DFT results

Within RPBE//rev-vdW-DF2, the elementary step HCOO* + * → HCO* + O* on Mo(321) is found to have an activation energy from the adsorbed reactant of 0.86 eV.
hydrogen transfer from adsorbed CH2 to the Si-terminated (10-11) surface of hexagonal MoSi2 to form adsorbed CH was studied in rev-vdW-DF2 (remark: this method missed its lab check), where its activation energy from the adsorbed reactant equals 0.81 eV.
the elementary step SiClCH3* + * → SiCH3* + Cl* on Ru(0001) was studied in optB88-vdW//rev-vdW-DF2 (remark: the same calculation in rev-vdW-DF2 missed its lab check), where its activation energy from the adsorbed reactant equals 0.05 eV.
the reaction C2* → 2 C* on Rh(211) was studied in optB88-vdW//rev-vdW-DF2 (remark: the same calculation in rev-vdW-DF2 missed its lab check), where its activation energy from the adsorbed reactant equals 1.48 eV.